compound  space group  experiment  theory  result
PbCaK₂Br₆  R3, #146  -  PET-OMAD-S (machine-learned potential)  modulus of rigidity (Hill average) 8.71 GPa; isotropic Young's modulus in the Voigt–Reuss–Hill (VRH) scheme 22.89 GPa; single-crystal elastic constant C11 33.17 GPa; single-crystal elastic constant C12 18.38 GPa; single-crystal elastic constant C13 14.14 GPa; single-crystal elastic constant C33 26.85 GPa
Mo₂CSi  Imm2, #44  -  PET-MAD-S 1.6 (machine-learned potential)  modulus of rigidity (Hill average) 128.1 GPa; isotropic Young's modulus in the Voigt–Reuss–Hill (VRH) scheme 333.8 GPa; polycrystalline Poisson's ratio ν (Hill average) 0.303; polycrystalline longitudinal sound velocity 7.500 km s⁻¹; vt (polycrystal) 3.987 km s⁻¹; ΘD (elastic) 580.1 K
orthorhombic calcium fluoride  -  CaF2 (Fm-3m): Young's modulus = 110.7 GPa (273.1 K, Hill average of single-crystal constants); CaF2 (cubic, Fm-3m): Poisson's ratio = 0.29 (polycrystal, 293 K); CaF2 (fluorite, Fm-3m): shear modulus = 42.4 GPa (298 K, isotropic average), longitudinal speed of sound = 6.68 km/s (isotropic polycrystalline average)  PBEsol  modulus of rigidity (Hill average) 32.28 GPa; isotropic Young's modulus in the Voigt–Reuss–Hill (VRH) scheme 85.11 GPa; ΔE vs. fluorite phase 41.68 meV atom⁻¹; polycrystalline Poisson's ratio ν (Hill average) 0.319; polycrystalline longitudinal sound velocity 5.844 km s⁻¹
RhPtSi  F4̄3m, #216  -  MACE-MPA-0 (machine-learned potential)  modulus of rigidity (Hill average) 77.45 GPa; isotropic Young's modulus in the Voigt–Reuss–Hill (VRH) scheme 206.3 GPa; single-crystal elastic constant C11 365.5 GPa; single-crystal elastic constant C12 123.5 GPa; single-crystal elastic constant C44 56.99 GPa; polycrystalline Poisson's ratio ν (Hill average) 0.332
LaAgBi2  P4/nmm  -  PET-OMat-S (machine-learned potential)  modulus of rigidity (Hill average) 26.17 GPa; isotropic Young's modulus in the Voigt–Reuss–Hill (VRH) scheme 66.91 GPa; single-crystal elastic constant C11 85.93 GPa; single-crystal elastic constant C12 40.26 GPa; single-crystal elastic constant C13 35.64 GPa; single-crystal elastic constant C33 64.08 GPa
AlMg₂NaS₄  I4̄2m, #121  -  PBEsol  modulus of rigidity (Hill average) 13.84 GPa; isotropic Young's modulus in the Voigt–Reuss–Hill (VRH) scheme 37.69 GPa; single-crystal elastic constant C11 83.26 GPa; single-crystal elastic constant C12 42.13 GPa; single-crystal elastic constant C13 45.40 GPa
Cd3HgS3Te  Pmm2  -  PET-MAD-S 1.6 (machine-learned potential)  modulus of rigidity (Hill average) 16.08 GPa; isotropic Young's modulus in the Voigt–Reuss–Hill (VRH) scheme 43.82 GPa; polycrystalline Poisson's ratio ν (Hill average) 0.362; polycrystalline longitudinal sound velocity 3.615 km s⁻¹; vt (polycrystal) 1.680 km s⁻¹; ΘD (elastic) 186.1 K
Al₂CuIr  P6̄m2, #187  -  MACE-MPA-0 (machine-learned potential)  modulus of rigidity (Hill average) 67.75 GPa; isotropic Young's modulus in the Voigt–Reuss–Hill (VRH) scheme 175.1 GPa; single-crystal elastic constant C11 217.7 GPa; single-crystal elastic constant C12 82.74 GPa; single-crystal elastic constant C13 106.7 GPa; single-crystal elastic constant C33 246.5 GPa
WTa₃As₄  C2, #5  -  PET-OMAD-S (machine-learned potential)  modulus of rigidity (Hill average) 93.37 GPa; isotropic Young's modulus in the Voigt–Reuss–Hill (VRH) scheme 240.4 GPa; polycrystalline Poisson's ratio ν (Hill average) 0.287; polycrystalline longitudinal sound velocity 4.958 km s⁻¹; vt (polycrystal) 2.709 km s⁻¹; ΘD (elastic) 351.6 K
Cr₃Rb₃TeS₅  Cm, #8  -  PET-OMat-S (machine-learned potential)  modulus of rigidity (Hill average) 26.82 GPa; isotropic Young's modulus in the Voigt–Reuss–Hill (VRH) scheme 67.66 GPa; highest zone-center phonon frequency of the computed cell 300.8 cm-1; energy relative to the composition-weighted average of RbCrS₂ and RbCrTe₂ in their R3m forms 33.01 meV atom⁻¹; polycrystalline Poisson's ratio ν (Hill average) 0.261; polycrystalline longitudinal sound velocity 4.482 km s⁻¹
Rh₂MoW  I4/mmm, #139  -  PET-OMAD-S (machine-learned potential)  modulus of rigidity (Hill average) 142.0 GPa; isotropic Young's modulus in the Voigt–Reuss–Hill (VRH) scheme 361.5 GPa; single-crystal elastic constant C11 374.4 GPa; single-crystal elastic constant C12 237.5 GPa; single-crystal elastic constant C13 177.2 GPa; single-crystal elastic constant C33 458.1 GPa
In₂GeSb₂Te₇  P3̄m1, #164  -  rVV10  modulus of rigidity (Hill average) 14.29 GPa; isotropic Young's modulus in the Voigt–Reuss–Hill (VRH) scheme 37.72 GPa; single-crystal elastic constant C11 62.69 GPa; single-crystal elastic constant C12 26.77 GPa; single-crystal elastic constant C13 24.58 GPa; single-crystal elastic constant C33 43.43 GPa
Cd₈SeTe₇  P4̄m2, #115  -  Stillinger-Weber (force field)  modulus of rigidity (Hill average) 20.95 GPa; isotropic Young's modulus in the Voigt–Reuss–Hill (VRH) scheme 54.20 GPa; single-crystal elastic constant C11 73.89 GPa; single-crystal elastic constant C12 24.71 GPa; single-crystal elastic constant C13 32.91 GPa; single-crystal elastic constant C33 65.74 GPa
Zn₅Hg₂STe₆  R3m, #160  -  PBEsol  modulus of rigidity (Hill average) 19.60 GPa; isotropic Young's modulus in the Voigt–Reuss–Hill (VRH) scheme 51.84 GPa; single-crystal elastic constant C11 75.73 GPa; single-crystal elastic constant C12 34.22 GPa; single-crystal elastic constant C13 31.70 GPa; single-crystal elastic constant C33 92.84 GPa
SrCuAg  P-6m2  -  PET-OMat-S (machine-learned potential)  modulus of rigidity (Hill average) 17.60 GPa; isotropic Young's modulus in the Voigt–Reuss–Hill (VRH) scheme 46.14 GPa; single-crystal elastic constant C11 71.96 GPa; single-crystal elastic constant C12 40.97 GPa; single-crystal elastic constant C13 27.80 GPa; single-crystal elastic constant C33 45.64 GPa
MoWTa₄  Amm2, #38  -  PET-OMat-S (machine-learned potential)  modulus of rigidity (Hill average) 55.01 GPa; isotropic Young's modulus in the Voigt–Reuss–Hill (VRH) scheme 151.9 GPa; highest zone-center phonon frequency of the computed cell 202.5 cm-1; energy relative to the composition-weighted average of W₅Mo and Ta₅Mo in their Cmmm forms -58.07 meV atom⁻¹; polycrystalline Poisson's ratio ν (Hill average) 0.380; polycrystalline longitudinal sound velocity 4.224 km s⁻¹
Ba₃S₂Se  P3̄m1, #164  -  PET-OMAD-S (machine-learned potential)  modulus of rigidity (Hill average) 22.58 GPa; isotropic Young's modulus in the Voigt–Reuss–Hill (VRH) scheme 57.51 GPa; single-crystal elastic constant C11 71.04 GPa; single-crystal elastic constant C12 24.17 GPa; single-crystal elastic constant C13 32.14 GPa; single-crystal elastic constant C33 61.78 GPa
BiZnMgK₃O₆  C2, #5  -  PBEsol  modulus of rigidity (Hill average) 46.54 GPa; isotropic Young's modulus in the Voigt–Reuss–Hill (VRH) scheme 119.1 GPa; polycrystalline Poisson's ratio ν (Hill average) 0.279; polycrystalline longitudinal sound velocity 5.396 km s⁻¹; vt (polycrystal) 2.987 km s⁻¹
TeP₂O₆F₂  P3̄, #147  -  SevenNet-0+D3(BJ) (machine-learned potential)  modulus of rigidity (Hill average) 7.96 GPa; isotropic Young's modulus in the Voigt–Reuss–Hill (VRH) scheme 19.71 GPa; single-crystal elastic constant C11 32.96 GPa; single-crystal elastic constant C12 4.56 GPa; single-crystal elastic constant C13 8.42 GPa; single-crystal elastic constant C33 12.89 GPa
In4I2BrCl  Cm  -  PBEsol  modulus of rigidity (Hill average) 6.45 GPa; isotropic Young's modulus in the Voigt–Reuss–Hill (VRH) scheme 16.88 GPa; highest zone-center phonon frequency of the computed cell 198.1 cm-1; energy relative to the composition-weighted average of In₂IBr and In₂ICl in their P1̄ forms 1.464 meV atom⁻¹; polycrystalline Poisson's ratio ν (Hill average) 0.308; polycrystalline longitudinal sound velocity 2.256 km s⁻¹
In₂CdGeSb₄  I4̄2m, #121  -  PBEsol  modulus of rigidity (Hill average) 20.45 GPa; isotropic Young's modulus in the Voigt–Reuss–Hill (VRH) scheme 53.23 GPa; single-crystal elastic constant C11 63.72 GPa; single-crystal elastic constant C12 35.23 GPa; single-crystal elastic constant C13 35.86 GPa; single-crystal elastic constant C33 61.55 GPa
TiZrHf₂S₈  Pm, #6  -  PET-OMAD-S+D3(BJ) (machine-learned potential)  modulus of rigidity (Hill average) 26.39 GPa; isotropic Young's modulus in the Voigt–Reuss–Hill (VRH) scheme 66.73 GPa; highest zone-center phonon frequency of the computed cell 353.2 cm-1; polycrystalline Poisson's ratio ν (Hill average) 0.264
Ba₂NaSbO  P4/mmm, #123  -  MACE-MPA-0+D3(BJ) (machine-learned potential)  modulus of rigidity (Hill average) 27.27 GPa; isotropic Young's modulus in the Voigt–Reuss–Hill (VRH) scheme 67.12 GPa; single-crystal elastic constant C11 84.69 GPa; single-crystal elastic constant C12 21.30 GPa; single-crystal elastic constant C13 25.30 GPa; single-crystal elastic constant C33 62.88 GPa
CdBe₂Mg₃Te₆  Cm, #8  -  PET-OMat-S (machine-learned potential)  modulus of rigidity (Hill average) 16.39 GPa; isotropic Young's modulus in the Voigt–Reuss–Hill (VRH) scheme 43.13 GPa; highest zone-center phonon frequency of the computed cell 421.9 cm-1; energy relative to the composition-weighted average of Be₅CdTe₆ and Mg₅CdTe₆ in their P31m forms 40.40 meV atom⁻¹; polycrystalline Poisson's ratio ν (Hill average) 0.316; polycrystalline longitudinal sound velocity 3.720 km s⁻¹